Relaxed structures from a DFT study of an O vacancy near the interface of amorphous La2O3 on amorphous SiO2

They can include metastable forms and reference structures, such as a clean host or a free molecule. Learned potentials proposed many of the starting structures, and made any amorphous part.

A periodic cell (La36O123Si35, charge -2), relaxed in r2SCAN:
194
Lattice="11 0 0 0 11 0 0 0 26.0342" pbc="T T T"
Si 1.359 3.897 0.063
La 4.865 10.446 0.115
O 5.692 8.08 0.263
O 0.931 8.197 0.354
La 1.325 0.87 0.494
O 7.391 10.822 0.564
O 9.959 0.419 0.803
La 8.708 3.004 0.807
O 2.71 3.318 0.825
O 0.106 3.293 0.888
La 10.322 6.439 0.984
O 2.967 10.416 1.119
La 2.816 7.036 1.419
O 6.149 3.271 1.516
O 8.784 4.959 2.228
La 7.235 8.966 2.455
O 5.352 10.538 2.455
O 0.92 6.13 2.628
O 9.509 8.249 2.567
O 8.582 2.015 2.835
La 6.435 5.323 2.764
O 1.287 0.946 2.902
O 4.072 5.684 2.912
La 10.048 0.028 3.295
La 6.342 1.519 3.411
La 2.648 3.79 3.351
O 2.787 8.3 3.398
La 3.087 10.616 3.53
O 6.394 7.46 3.978
O 4.056 2.187 4.089
La 0.153 7.57 4.299
O 7.923 10.226 4.319
La 9.521 3.885 4.352
O 6.907 4.045 4.517
O 0.929 3.63 4.887
O 0.383 9.842 4.886
O 10.058 1.602 5.018
La 4.026 7.125 4.973
O 3.542 4.883 5.576
O 9.993 5.789 5.647
O 6.366 1.425 5.729
La 1.175 1.433 5.873
La 7.509 8.492 6.033
O 1.815 7.339 6.077
O 2.935 10.724 6.063
La 5.296 3.444 6.16
La 8.494 0.974 6.525
La 1.422 5.093 6.742
O 5.312 8.131 6.8
La 1.21 9.326 7.19
O 9.435 8.168 7.402
O 8.759 3.173 7.468
O 7.351 10.223 7.523
La 4.866 10.516 7.539
O 10.729 0.319 7.66
O 1.534 2.81 7.726
La 8.886 5.781 7.919
O 6.149 4.915 8.101
O 4.969 1.979 8.2
O 10.931 5.237 8.597
O 3.021 9.436 8.621
O 2.88 5.373 8.843
La 4.813 6.728 8.999
La 10.559 2.77 9.131
La 7.017 2.933 9.174
La 9.216 9.717 9.185
La 3.198 2.954 9.358
O 8.831 1.33 9.912
O 8.617 4.386 10.082
O 0.305 9.021 10.432
La 1.155 6.03 10.463
O 1.131 3.681 10.732
O 2.555 1.205 10.834
La 2.597 9.785 10.845
O 3.126 7.302 11.119
O 5.947 6.542 11.172
O 6.52 2.483 11.509
O 4.123 3.805 11.534
O 8.451 9.971 11.504
La 6.483 8.802 11.728
La 8.051 5.432 11.966
La 8.528 1.22 12.156
Si 5.379 3.201 12.395
O 4.857 10.466 12.365
La 2.005 2.577 12.544
La 10.22 8.757 12.558
O 10.713 6.281 12.678
La 4.237 6.12 12.778
O 0.01 1.462 12.983
O 1.514 9.623 13.12
O 8.86 3.453 13.223
O 5.966 4.449 13.219
O 4.634 2.036 13.321
O 1.948 5.016 13.271
O 8.168 7.606 13.397
Si 4.746 0.426 13.628
Si 0.585 5.634 13.876
O 5.666 7.707 13.953
O 9.487 10.706 14.024
O 3.334 0.184 14.411
Si 10.586 0.799 14.414
Si 2.036 10.198 14.512
O 6.083 0.288 14.587
Si 7.123 7.737 14.631
Si 9.449 3.529 14.705
O 10.733 4.543 14.747
O 0.972 6.842 14.961
O 0.883 0.148 15.198
O 9.945 2.071 15.264
O 3.543 6.399 15.463
O 2.505 8.941 15.451
O 7.361 9.123 15.468
O 8.27 4.069 15.716
O 7.432 6.582 15.74
Si 2.236 7.393 15.782
Si 6.691 10.513 15.878
O 5.646 4.757 16.218
Si 7.248 5.127 16.375
Si 4.247 5.44 16.616
O 7.778 0.422 16.677
O 5.442 10.252 16.891
O 3.116 4.33 16.977
O 2.09 7.333 17.404
O 0.98 2.899 17.732
O 4.494 6.413 17.894
Si 8.28 1.158 18.012
O 7.604 5.165 17.979
O 9.892 1.342 18.088
O 7.56 2.596 18.193
Si 2.383 3.553 18.186
Si 3.344 7.432 18.437
Si 5.191 9.89 18.433
O 3.41 2.394 18.641
O 3.921 8.917 18.557
Si 10.755 2.549 18.738
O 9.766 3.828 18.912
Si 8.143 3.943 18.889
O 6.529 9.175 19.053
O 4.846 0.245 19.255
O 7.882 0.355 19.35
O 1.96 4.546 19.408
Si 3.775 1.317 19.786
O 2.876 6.943 19.879
Si 7.603 9.931 20.014
O 0.366 2.16 20.197
O 2.439 0.539 20.264
O 9.038 9.205 20.251
O 7.631 4.061 20.416
Si 2.513 5.533 20.562
O 4.419 2.167 21.009
Si 1.105 1.005 21.074
O 3.853 4.817 21.102
O 0.059 10.788 21.148
O 0.308 8.19 21.229
Si 10.251 9.408 21.335
O 6.821 10.16 21.401
O 1.486 5.926 21.762
Si 4.407 3.527 21.883
Si 7.467 3.8 21.999
Si 1.323 7.479 22.284
O 2.84 8.1 22.259
O 5.89 3.862 22.379
O 1.62 1.554 22.504
O 8.016 2.333 22.455
O 8.185 4.969 22.823
O 9.542 9.447 22.772
Si 6.287 10.103 22.897
O 4.737 9.686 23.07
O 3.5 3.313 23.201
Si 3.855 8.376 23.472
O 6.357 0.566 23.578
O 7.159 9.036 23.735
Si 2.437 2.179 23.773
O 4.878 7.187 23.827
O 0.808 7.762 23.78
Si 7.566 1.641 23.872
O 8.986 7.135 23.936
Si 8.741 8.708 23.944
Si 8.327 5.681 24.274
O 8.796 0.809 24.535
O 1.347 2.997 24.665
O 0.932 10.338 24.74
O 3.332 1.29 24.772
O 3.024 8.687 24.837
O 7.029 2.73 24.894
O 6.877 5.976 24.963
Si 1.317 8.831 24.974
O 9.232 4.932 25.326
Si 5.517 6.808 25.307
O 9.162 9.286 25.388
La 4.869 3.429 25.742
O 1.386 5.473 25.937
Si 8.827 10.824 25.877
O 4.563 5.733 26.029

A periodic cell (La36O123Si35, charge +1, net moment 1 μB), relaxed in r2SCAN:
194
Lattice="11 0 0 0 11 0 0 0 26.0342" pbc="T T T"
O 4.582 5.766 0.042
La 4.931 10.449 0.035
Si 1.364 3.894 0.073
O 5.738 8.095 0.277
O 0.943 8.208 0.347
La 1.348 0.86 0.443
O 7.421 10.82 0.565
La 8.731 2.978 0.718
O 9.984 0.435 0.781
O 2.739 3.35 0.825
O 0.124 3.307 0.935
La 10.328 6.45 0.858
O 3.052 10.469 1.089
La 2.809 7.037 1.375
O 6.068 3.248 1.527
O 8.772 4.995 2.134
O 5.408 10.576 2.443
La 7.259 8.98 2.453
O 0.896 6.112 2.573
O 9.534 8.329 2.575
La 6.462 5.311 2.721
O 8.605 2.026 2.789
O 1.308 0.896 2.915
O 4.109 5.739 2.934
La 10.059 0.034 3.244
La 2.763 3.81 3.293
La 6.391 1.552 3.401
O 2.741 8.326 3.384
La 3.167 10.639 3.437
O 6.43 7.473 4.02
O 4.066 2.161 4.11
La 9.678 3.922 4.138
La 0.193 7.57 4.201
O 7.927 10.27 4.368
O 6.966 3.977 4.478
O 1.042 3.673 4.835
La 4.062 7.173 4.933
O 10.126 1.692 4.954
O 0.287 9.846 4.952
O 3.659 4.954 5.625
O 10.03 5.776 5.597
O 6.276 1.314 5.831
La 1.24 1.512 5.761
O 1.854 7.368 6.072
La 7.5 8.52 6.054
O 3.061 10.721 6.139
La 5.394 3.534 6.162
La 8.61 0.962 6.481
La 1.486 5.122 6.728
O 5.325 8.168 6.883
La 1.321 9.421 7.029
La 5.133 10.895 7.285
O 10.665 0.413 7.618
O 8.769 3.103 7.553
O 7.425 10.293 7.64
O 1.616 2.801 7.67
O 9.116 7.995 7.652
La 8.897 5.639 7.78
O 6.271 4.978 8.01
O 5.048 2.087 8.254
O 10.957 5.176 8.557
O 2.95 5.393 8.815
La 4.843 6.649 8.877
La 10.655 2.69 9.099
La 7.103 2.95 9.258
O 1.101 9.439 9.333
La 9.567 9.642 9.255
La 3.199 3.009 9.383
O 8.927 1.4 10.058
O 8.546 4.586 10.082
La 0.99 6.111 10.464
O 1.119 3.708 10.73
O 10.25 7.822 10.72
O 2.538 1.24 10.84
La 2.593 9.892 10.923
O 6.06 6.741 10.996
O 3.076 7.403 11.132
O 8.416 9.873 11.446
O 4.142 3.867 11.523
O 6.544 2.519 11.566
La 6.392 8.865 11.757
La 8.094 5.374 12.091
La 8.523 1.176 12.238
O 4.891 10.611 12.3
Si 5.382 3.262 12.408
La 1.946 2.636 12.569
La 4.148 6.165 12.726
O 10.533 6.125 12.832
La 10.099 8.613 12.814
O 0.009 1.436 13.04
O 1.427 9.634 13.035
O 5.979 4.556 13.164
O 1.917 5.062 13.242
O 8.888 3.425 13.257
O 4.615 2.129 13.353
O 8.002 7.612 13.375
Si 4.721 0.509 13.615
O 5.542 7.797 13.88
Si 0.549 5.564 13.951
O 9.447 10.68 14.032
O 3.259 0.205 14.277
Si 2 10.173 14.444
Si 10.561 0.757 14.459
O 6.026 0.311 14.592
Si 6.968 7.75 14.637
Si 9.457 3.484 14.761
O 10.822 4.394 14.827
O 0.927 6.827 14.965
O 0.844 0.047 15.205
O 9.879 2 15.306
O 2.534 8.888 15.29
O 3.516 6.348 15.417
O 7.26 9.135 15.435
O 8.264 4.113 15.691
O 7.276 6.569 15.696
Si 2.235 7.372 15.745
Si 6.62 10.534 15.903
O 5.598 4.692 16.207
Si 7.186 5.11 16.373
Si 4.202 5.394 16.604
O 7.732 0.405 16.694
O 5.366 10.271 16.892
O 3.052 4.311 16.96
O 2.092 7.382 17.355
O 0.941 2.869 17.744
O 4.458 6.396 17.854
Si 8.239 1.157 18.031
O 7.567 5.169 17.96
O 9.85 1.333 18.103
O 7.523 2.603 18.17
Si 2.347 3.525 18.188
Si 3.327 7.428 18.419
Si 5.168 9.895 18.448
O 3.397 2.38 18.627
O 3.918 8.902 18.573
Si 10.715 2.54 18.758
O 9.725 3.824 18.915
Si 8.104 3.946 18.881
O 6.533 9.185 19.01
O 4.829 0.238 19.283
O 7.837 0.373 19.378
O 1.937 4.515 19.414
Si 3.753 1.318 19.791
O 2.823 6.93 19.843
Si 7.599 9.918 19.998
O 0.326 2.163 20.22
O 9.046 9.214 20.224
O 2.413 0.549 20.269
O 7.57 4.066 20.402
Si 2.49 5.523 20.547
O 4.385 2.178 21.017
Si 1.083 1.011 21.083
O 3.851 4.839 21.087
O 0.326 8.195 21.217
O 0.044 10.791 21.18
Si 10.253 9.401 21.317
O 6.808 10.08 21.394
O 1.478 5.917 21.761
Si 4.382 3.545 21.873
Si 7.431 3.815 21.983
Si 1.331 7.471 22.267
O 2.863 8.068 22.267
O 5.861 3.854 22.411
O 1.614 1.557 22.517
O 8.005 2.361 22.456
O 8.138 5.003 22.8
O 9.533 9.398 22.754
Si 6.301 10.065 22.892
O 4.75 9.668 23.127
O 3.467 3.357 23.202
Si 3.873 8.339 23.478
O 6.38 0.535 23.565
Si 7.564 1.635 23.849
Si 2.438 2.193 23.763
O 4.913 7.164 23.847
O 0.816 7.762 23.772
O 7.168 9.016 23.765
Si 8.753 8.691 23.948
O 8.998 7.116 24.03
Si 8.323 5.654 24.265
O 8.808 0.836 24.535
O 1.34 2.964 24.701
O 0.983 10.339 24.735
O 3.369 1.33 24.77
O 7.001 2.689 24.905
O 3.045 8.643 24.856
O 6.89 5.926 25.022
Si 1.34 8.821 24.952
O 9.252 4.864 25.273
Si 5.552 6.816 25.326
O 9.199 9.297 25.379
La 4.873 3.489 25.659
O 1.384 5.471 25.916
Si 8.851 10.828 25.855

A periodic cell (La36O123Si35), relaxed in r2SCAN:
194
Lattice="11 0 0 0 11 0 0 0 26.0342" pbc="T T T"
O 4.554 5.754 0.018
Si 1.352 3.886 0.07
La 4.882 10.431 0.076
O 5.705 8.087 0.269
O 0.928 8.187 0.354
La 1.315 0.857 0.458
O 7.384 10.824 0.576
O 9.952 0.414 0.812
La 8.707 2.975 0.778
O 2.72 3.329 0.822
O 0.107 3.284 0.912
La 10.316 6.435 0.949
O 2.993 10.443 1.101
La 2.8 7.022 1.404
O 6.083 3.226 1.516
O 8.759 4.963 2.209
O 5.362 10.53 2.45
La 7.239 8.959 2.463
O 0.89 6.116 2.63
O 9.532 8.31 2.613
O 8.576 2.006 2.836
La 6.425 5.274 2.767
O 1.278 0.933 2.902
O 4.076 5.69 2.928
La 10.053 0.012 3.281
La 2.662 3.789 3.315
La 6.34 1.504 3.407
O 2.753 8.288 3.403
La 3.083 10.606 3.487
O 6.419 7.438 3.989
O 4.053 2.204 4.098
La 9.579 3.894 4.268
La 0.183 7.586 4.283
O 7.915 10.246 4.36
O 6.914 3.956 4.524
O 0.955 3.627 4.879
O 0.426 9.864 4.925
O 10.068 1.615 5.014
La 4.048 7.129 4.957
O 3.563 4.906 5.606
O 10.016 5.76 5.66
O 6.233 1.296 5.786
La 1.176 1.452 5.832
O 2.988 10.732 6.035
La 5.276 3.428 6.146
O 1.842 7.359 6.117
La 7.52 8.506 6.052
La 8.455 1.006 6.468
La 1.435 5.094 6.742
O 5.331 8.154 6.802
La 1.327 9.362 7.153
O 9.415 8.143 7.436
La 4.906 10.646 7.415
O 8.75 3.158 7.506
O 7.411 10.267 7.596
O 10.699 0.303 7.708
O 1.534 2.799 7.719
La 8.914 5.77 7.861
O 6.135 4.922 8.08
O 4.989 1.978 8.25
O 10.944 5.267 8.622
O 3.164 9.567 8.674
O 2.913 5.356 8.862
La 4.845 6.681 8.954
La 10.565 2.756 9.134
La 9.294 9.786 9.148
La 7.03 2.963 9.192
La 3.183 2.922 9.377
O 8.847 1.343 9.978
O 8.591 4.467 10.092
La 1.217 6.012 10.474
O 0.288 8.891 10.471
O 1.138 3.662 10.723
O 2.532 1.192 10.876
La 2.534 9.793 10.863
O 3.177 7.35 11.092
O 5.965 6.548 11.176
O 6.533 2.494 11.513
O 4.117 3.802 11.539
O 8.47 9.9 11.481
La 6.5 8.772 11.762
La 8.027 5.37 12.027
La 8.517 1.191 12.2
O 4.907 10.491 12.257
Si 5.376 3.195 12.394
La 1.988 2.587 12.569
La 10.236 8.768 12.636
O 10.639 6.288 12.651
La 4.234 6.127 12.782
O 0 1.439 12.967
O 1.493 9.604 13.123
O 8.847 3.416 13.227
O 5.966 4.451 13.209
O 1.913 5.077 13.163
O 4.648 2.02 13.311
O 8.128 7.654 13.361
Si 4.779 0.403 13.569
Si 0.554 5.649 13.831
O 5.66 7.73 13.945
O 9.527 10.674 14.042
O 3.375 0.117 14.338
Si 10.616 0.79 14.419
O 6.12 0.226 14.516
Si 2.058 10.175 14.506
Si 7.114 7.742 14.643
Si 9.457 3.51 14.708
O 10.75 4.518 14.69
O 0.953 6.85 14.912
O 0.935 0.165 15.181
O 9.966 2.057 15.258
O 3.519 6.358 15.429
O 2.511 8.912 15.43
O 7.367 9.109 15.491
O 8.284 4.06 15.709
O 7.447 6.548 15.687
Si 2.223 7.365 15.763
Si 6.694 10.514 15.872
O 5.646 4.751 16.19
Si 7.247 5.11 16.37
O 7.775 0.446 16.646
Si 4.237 5.413 16.601
O 5.436 10.28 16.869
O 3.113 4.298 16.955
O 2.075 7.301 17.378
O 0.96 2.9 17.727
O 4.481 6.403 17.861
Si 8.266 1.16 18.006
O 7.598 5.162 17.967
O 9.877 1.344 18.087
O 7.545 2.598 18.191
Si 2.371 3.541 18.179
Si 3.334 7.423 18.411
Si 5.176 9.891 18.411
O 3.905 8.912 18.494
O 3.389 2.379 18.642
Si 10.742 2.548 18.743
O 9.751 3.826 18.922
Si 8.129 3.943 18.893
O 6.51 9.166 19.03
O 4.825 0.232 19.249
O 7.854 0.34 19.327
O 1.96 4.554 19.386
Si 3.757 1.304 19.788
O 2.881 6.949 19.861
Si 7.584 9.916 19.998
O 0.363 2.159 20.199
O 2.426 0.525 20.276
O 9.024 9.203 20.251
O 7.605 4.067 20.417
Si 2.513 5.536 20.543
O 4.402 2.158 21.011
Si 1.091 0.999 21.078
O 3.851 4.816 21.087
O 0.31 8.196 21.225
O 0.033 10.794 21.165
Si 10.239 9.404 21.332
O 6.799 10.135 21.39
O 1.488 5.927 21.746
Si 4.393 3.525 21.872
Si 7.448 3.804 21.997
Si 1.323 7.475 22.27
O 2.844 8.093 22.262
O 5.872 3.85 22.395
O 1.612 1.546 22.514
O 8.008 2.342 22.463
O 8.157 4.977 22.83
O 9.538 9.416 22.776
Si 6.288 10.083 22.89
O 4.737 9.679 23.107
O 3.481 3.328 23.198
Si 3.856 8.36 23.475
O 6.369 0.543 23.582
O 7.155 9.014 23.736
Si 2.434 2.182 23.766
O 4.886 7.175 23.836
O 0.812 7.746 23.777
Si 7.56 1.637 23.868
O 8.984 7.119 24.006
Si 8.736 8.693 23.952
Si 8.315 5.66 24.288
O 8.796 0.826 24.554
O 1.339 2.98 24.681
O 0.94 10.322 24.744
O 3.346 1.31 24.777
O 7.005 2.708 24.907
O 3.028 8.662 24.851
O 6.866 5.941 25.002
Si 1.319 8.81 24.965
O 9.223 4.894 25.331
Si 5.521 6.812 25.315
O 9.152 9.287 25.396
La 4.863 3.474 25.686
O 1.368 5.465 25.948
Si 8.819 10.822 25.879

A periodic cell (La36O123Si35, charge +1, net moment 1 μB), relaxed in r2SCAN:
194
Lattice="11 0 0 0 11 0 0 0 26.0342" pbc="T T T"
O 4.55 5.772 0.019
La 4.909 10.446 0.03
Si 1.356 3.886 0.066
O 5.719 8.097 0.267
O 0.935 8.195 0.329
La 1.335 0.851 0.45
O 7.408 10.825 0.572
O 9.97 0.427 0.806
La 8.718 2.974 0.752
O 2.734 3.343 0.813
O 0.118 3.296 0.932
La 10.328 6.443 0.881
O 3.025 10.432 1.079
La 2.805 7.051 1.369
O 6.069 3.264 1.53
O 8.771 4.993 2.169
O 5.389 10.569 2.433
La 7.253 8.992 2.459
O 0.898 6.119 2.581
O 9.546 8.368 2.611
O 8.587 2.033 2.839
La 6.452 5.311 2.759
O 1.297 0.905 2.927
O 4.102 5.751 2.93
La 10.056 0.021 3.268
La 2.723 3.846 3.274
La 6.34 1.554 3.397
O 2.705 8.303 3.402
La 3.153 10.611 3.444
O 6.413 7.481 4.017
O 4.027 2.214 4.107
La 9.655 3.929 4.169
La 0.232 7.609 4.22
O 7.921 10.282 4.368
O 6.936 3.999 4.53
O 1.004 3.684 4.823
O 10.129 1.673 5.009
La 4.042 7.155 4.953
O 0.345 9.871 4.978
O 3.59 4.951 5.617
O 10.018 5.786 5.637
La 1.266 1.508 5.693
O 6.23 1.336 5.785
O 3.036 10.719 5.992
O 1.83 7.382 6.126
La 7.48 8.493 6.059
La 5.309 3.473 6.164
La 8.454 1 6.391
La 1.432 5.117 6.732
O 5.339 8.139 6.865
La 1.392 9.443 7.114
La 4.934 10.682 7.464
O 8.734 3.069 7.588
O 7.42 10.306 7.582
O 1.552 2.763 7.659
O 10.632 0.237 7.808
La 8.835 5.596 7.797
O 8.931 7.922 7.822
O 6.203 4.941 8.071
O 5.016 2.007 8.275
O 10.933 5.2 8.604
O 3.113 9.669 8.664
O 2.919 5.362 8.852
La 4.831 6.713 8.953
La 10.607 2.662 9.102
La 9.267 9.844 9.171
La 7.03 2.935 9.268
La 3.171 2.914 9.36
O 8.873 1.342 10.073
O 8.505 4.572 10.124
La 1.196 5.999 10.433
O 0.253 8.771 10.539
O 1.13 3.651 10.701
O 2.494 1.19 10.853
La 2.561 9.796 10.873
O 6.114 6.645 11.123
O 3.237 7.331 11.07
O 4.141 3.794 11.505
O 8.467 9.794 11.461
O 6.525 2.424 11.576
La 6.399 8.836 11.826
La 8.02 5.341 12.131
La 8.512 1.149 12.27
Si 5.36 3.174 12.403
O 4.776 10.497 12.351
La 1.962 2.586 12.557
O 10.615 6.267 12.619
La 10.267 8.762 12.693
La 4.231 6.119 12.762
O 0.013 1.425 13.028
O 1.915 5.092 13.111
O 1.511 9.661 13.134
O 5.958 4.451 13.187
O 4.589 2.048 13.344
O 8.836 3.364 13.253
O 8.143 7.617 13.372
Si 4.718 0.436 13.647
Si 0.551 5.64 13.793
O 5.661 7.698 13.937
O 9.51 10.672 14.06
O 3.339 0.177 14.462
O 6.102 0.256 14.527
Si 10.61 0.773 14.474
O 10.77 4.488 14.647
Si 7.118 7.732 14.643
Si 2.051 10.182 14.551
Si 9.467 3.493 14.728
O 0.945 6.849 14.866
O 0.889 0.102 15.253
O 9.962 2.047 15.302
O 3.506 6.319 15.393
O 2.53 8.88 15.404
O 7.352 9.126 15.445
O 8.303 4.091 15.703
O 7.437 6.563 15.713
Si 2.22 7.338 15.738
Si 6.692 10.524 15.875
O 5.651 4.741 16.168
Si 7.245 5.115 16.381
O 7.789 0.444 16.633
Si 4.234 5.391 16.581
O 3.119 4.275 16.945
O 5.445 10.281 16.877
O 2.068 7.273 17.35
O 0.953 2.898 17.725
O 4.48 6.399 17.824
Si 8.268 1.154 18.005
O 7.587 5.155 17.975
O 9.877 1.336 18.1
O 7.546 2.591 18.181
Si 2.372 3.524 18.174
Si 3.329 7.412 18.384
Si 5.169 9.879 18.415
O 3.894 8.904 18.46
O 3.383 2.354 18.632
Si 10.741 2.547 18.75
O 9.743 3.821 18.927
Si 8.122 3.933 18.896
O 6.497 9.146 19.037
O 4.816 0.212 19.262
O 7.839 0.323 19.311
O 1.974 4.54 19.381
Si 3.748 1.291 19.79
O 2.886 6.94 19.837
Si 7.583 9.9 19.989
O 0.367 2.164 20.204
O 9.026 9.193 20.236
O 2.418 0.514 20.282
O 7.585 4.054 20.416
Si 2.522 5.532 20.531
O 4.389 2.155 21.01
Si 1.085 0.997 21.08
O 3.862 4.82 21.086
O 0.327 8.204 21.201
O 0.017 10.799 21.165
Si 10.242 9.398 21.315
O 6.815 10.131 21.389
O 1.496 5.929 21.731
Si 4.385 3.522 21.87
Si 7.436 3.804 21.997
Si 1.336 7.479 22.246
O 2.862 8.088 22.247
O 5.863 3.832 22.412
O 1.608 1.538 22.519
O 8.013 2.352 22.471
O 8.136 4.993 22.818
O 9.544 9.387 22.763
Si 6.304 10.076 22.886
O 4.752 9.678 23.11
O 3.467 3.334 23.196
Si 3.87 8.353 23.462
O 6.383 0.535 23.585
O 7.167 9.011 23.743
Si 2.432 2.177 23.763
O 4.905 7.174 23.832
O 0.82 7.76 23.753
Si 7.569 1.635 23.867
O 8.99 7.111 24.046
Si 8.748 8.687 23.952
Si 8.31 5.651 24.283
O 8.813 0.836 24.552
O 1.333 2.958 24.694
O 0.96 10.335 24.735
O 3.357 1.314 24.775
O 3.038 8.657 24.837
O 7.005 2.692 24.92
Si 1.331 8.819 24.939
O 6.867 5.923 25.018
O 9.228 4.866 25.306
Si 5.531 6.819 25.315
O 9.179 9.294 25.387
La 4.873 3.499 25.66
O 1.37 5.464 25.921
Si 8.842 10.826 25.87

A periodic cell (La36O123Si35, charge +2), relaxed in HSE06:
194
Lattice="11 0 0 0 11 0 0 0 26.0342" pbc="T T T"
O 4.535 5.77 0.018
La 4.942 10.424 0.035
Si 1.348 3.864 0.082
O 5.678 8.098 0.294
O 0.962 8.168 0.315
La 1.338 0.837 0.437
O 7.417 10.772 0.61
O 9.975 0.401 0.847
La 8.734 2.975 0.766
O 2.722 3.336 0.844
O 0.111 3.24 0.92
La 10.342 6.453 0.896
O 3.06 10.463 1.083
La 2.803 7.046 1.374
O 6.034 3.293 1.575
O 8.796 4.975 2.211
O 5.414 10.598 2.479
O 0.909 6.17 2.596
La 7.26 9.023 2.551
O 9.555 8.403 2.66
La 6.473 5.327 2.759
O 8.569 2.02 2.863
O 1.282 0.855 2.954
O 4.122 5.762 2.952
La 10.069 0.012 3.284
La 2.753 3.883 3.272
La 6.317 1.614 3.385
O 2.736 8.307 3.413
La 3.171 10.586 3.405
O 6.413 7.488 4.068
O 4.006 2.253 4.159
La 9.641 3.912 4.188
La 0.224 7.616 4.241
O 6.909 4.019 4.528
O 7.955 10.227 4.49
O 1.007 3.698 4.787
La 4.046 7.146 4.949
O 10.13 1.665 5.04
O 0.368 9.856 5.025
La 1.301 1.529 5.599
O 3.587 4.974 5.64
O 10.029 5.766 5.668
O 6.254 1.346 5.789
O 3.063 10.73 5.971
La 5.306 3.492 6.149
La 7.437 8.463 6.139
O 1.827 7.391 6.163
La 8.45 0.939 6.387
La 1.427 5.104 6.715
O 5.323 8.063 6.937
La 1.475 9.468 7.089
La 4.939 10.783 7.377
O 1.578 2.725 7.607
O 8.743 3.021 7.607
O 7.35 10.309 7.687
La 8.866 5.573 7.81
O 10.656 0.19 7.859
O 8.851 7.887 7.895
O 6.171 4.9 8.056
O 5.026 2.004 8.268
O 10.94 5.154 8.599
O 3.268 9.714 8.713
O 2.918 5.295 8.842
La 4.799 6.611 8.891
La 10.641 2.572 9.028
La 9.317 9.833 9.194
La 3.159 2.857 9.335
La 7.05 2.926 9.251
O 8.907 1.348 10.081
O 8.42 4.63 10.121
La 1.204 5.896 10.434
O 0.223 8.882 10.537
O 1.129 3.597 10.666
O 2.47 1.161 10.838
La 2.473 9.799 10.86
O 6.08 6.808 11.029
O 3.179 7.294 11.063
O 8.432 9.797 11.443
O 6.52 2.405 11.543
O 4.124 3.78 11.46
La 6.423 8.831 11.926
La 8.02 5.356 12.123
La 8.542 1.188 12.256
Si 5.354 3.172 12.349
O 4.796 10.505 12.305
La 1.965 2.571 12.533
O 10.6 6.283 12.606
La 4.193 6.125 12.74
La 10.251 8.778 12.696
O 0.019 1.455 13.023
O 5.947 4.482 13.084
O 1.887 5.088 13.065
O 1.473 9.655 13.122
O 8.823 3.4 13.242
O 4.597 2.055 13.311
O 8.126 7.654 13.386
Si 4.712 0.44 13.609
Si 0.54 5.648 13.775
O 5.675 7.683 13.932
O 9.52 10.691 14.015
O 3.312 0.18 14.382
O 6.067 0.233 14.518
Si 10.61 0.79 14.459
Si 2.033 10.182 14.528
O 10.758 4.504 14.629
Si 9.455 3.511 14.719
Si 7.116 7.734 14.678
O 0.955 6.851 14.838
O 0.882 0.107 15.234
O 9.943 2.058 15.272
O 3.499 6.314 15.371
O 2.53 8.882 15.365
O 7.325 9.141 15.453
O 8.296 4.106 15.697
O 7.45 6.569 15.732
Si 2.222 7.342 15.721
Si 6.666 10.542 15.887
O 5.654 4.761 16.156
Si 7.246 5.118 16.401
O 7.765 0.475 16.62
Si 4.23 5.395 16.573
O 3.125 4.275 16.94
O 5.436 10.297 16.897
O 2.071 7.292 17.327
O 0.957 2.9 17.726
O 4.473 6.414 17.8
Si 8.264 1.163 18.001
O 7.585 5.149 17.989
O 9.871 1.351 18.082
O 7.546 2.597 18.208
Si 2.38 3.519 18.169
Si 3.325 7.421 18.372
Si 5.165 9.884 18.436
O 3.893 8.907 18.459
O 3.387 2.345 18.614
Si 10.742 2.55 18.746
O 9.752 3.827 18.919
Si 8.134 3.935 18.918
O 6.49 9.148 19.053
O 4.809 0.212 19.283
O 7.846 0.309 19.289
O 1.993 4.53 19.379
Si 3.744 1.3 19.791
O 2.88 6.936 19.817
Si 7.592 9.899 19.989
O 0.355 2.162 20.201
O 9.036 9.198 20.234
O 2.413 0.534 20.289
O 7.629 4.059 20.445
Si 2.526 5.534 20.523
O 4.381 2.178 20.998
Si 1.081 1.008 21.086
O 3.862 4.837 21.096
O 0.35 8.222 21.19
O 0.019 10.809 21.179
Si 10.254 9.402 21.31
O 6.838 10.145 21.394
O 1.499 5.94 21.717
Si 4.39 3.535 21.867
Si 7.446 3.815 22.023
Si 1.355 7.489 22.229
O 2.885 8.085 22.238
O 5.869 3.837 22.402
O 1.607 1.553 22.524
O 8.016 2.372 22.53
O 9.559 9.37 22.758
O 8.126 5.003 22.862
Si 6.326 10.075 22.887
O 4.775 9.676 23.11
O 3.484 3.336 23.2
Si 3.886 8.356 23.453
O 6.404 0.522 23.611
O 0.844 7.766 23.738
O 7.186 9.008 23.741
Si 2.442 2.187 23.762
O 4.913 7.18 23.844
Si 7.561 1.642 23.911
Si 8.765 8.688 23.953
O 9.002 7.114 24.081
Si 8.303 5.667 24.319
O 8.806 0.869 24.624
O 1.349 2.968 24.7
O 3.357 1.333 24.786
O 3.053 8.669 24.825
O 0.971 10.326 24.764
Si 1.351 8.809 24.93
O 6.972 2.675 24.976
O 6.868 5.952 25.062
Si 5.518 6.827 25.331
O 9.207 4.884 25.358
O 9.199 9.307 25.379
La 4.849 3.499 25.679
Si 8.846 10.813 25.903
O 1.345 5.444 25.977
